Computed values

1. Sn7STe6 [R-3m]: PBEsol volume 29.9 Å^3/atom
2. Zn2SeS [P-4m2], 4 + 4 superlattice: Stillinger-Weber (force field) volume 21.3 Å^3/atom
3. intermetallic Pd2In3 [P-3m1], -1.2% uniaxial strain along [0001]: optB88-vdW volume 20.6 Å^3/atom
4. HfPdZn2 [F-43m]: HSE06 volume 16.1 Å^3/atom